Simulation summary

1. gas-phase dissociative electron attachment e⁻ + GeMe3(NH2) → GeMe3 + NH2⁻: CCSD(T)//ωB97X-D3(BJ) (remark: not checked against measurements) thermochemical threshold energy at 0 K 3.13 eV
2. gas-phase reaction e + GaCl₃(PH₃) → PH₃⁺ + GaCl₃ + 2e: B2GP-PLYP-D3(BJ)//ωB97X-D3(BJ) (remark: not checked against measurements) thermochemical threshold energy at 0 K 10.45 eV
3. gas-phase dissociative electron attachment e⁻ + SnCl(OEt) → Sn(OEt) + Cl⁻: B2GP-PLYP-D3(BJ)//ωB97X-D3(BJ) (remark: not checked against measurements) thermochemical threshold energy at 0 K 0.66 eV
4. the gas-phase ion-pair formation e⁻ + NHF → NF⁺ + H⁻ + e⁻: r²SCAN-D4//ωB97X-D3(BJ) (remark: not checked against measurements) thermochemical threshold energy at 0 K 14.84 eV
5. F-atom loss on electron ionization of gaseous NbO₂F (products: NbO₂⁺ + F + 2 e⁻): r²SCAN-D4//ωB97X-D3(BJ) (remark: not checked against measurements) thermochemical threshold energy at 0 K 13.97 eV
6. gas-phase dipolar dissociation e⁻ + MoCl(CO)₂ → MoCl(CO)⁻ + CO⁺ + e⁻: PBE0-D3(BJ)//ωB97X-D3(BJ) (remark: not checked against measurements; a ground state's spin is unsure) thermochemical threshold energy at 0 K 13.97 eV
7. dissociation of an isolated GeCl₃I molecule into GeCl₃ and I⁻ upon capture of a free electron: ωB97M-V//ωB97X-D3(BJ) (remark: not checked against measurements) thermochemical threshold energy at 0 K -0.50 eV
8. electron-attachment-induced O₂CH loss from gas-phase Fe(O₂CH)₂ giving Fe(O₂CH)⁻: B2GP-PLYP-D3(BJ)//ωB97X-D3(BJ) (remark: not checked against measurements) thermochemical threshold energy at 0 K 4.13 eV